Calculated properties

Calculations on WRuNi2 (I4/mmm, #139) with HISS yield a calculated band gap Eg of 0.0 eV.
Calculations on Tl2TeSeO6F2 (Pm, #6) with r2SCAN meta-GGA yield a mean electronic dielectric constant ε∞ of 3.858 and an orientationally averaged refractive index in the long-wavelength limit of 1.964.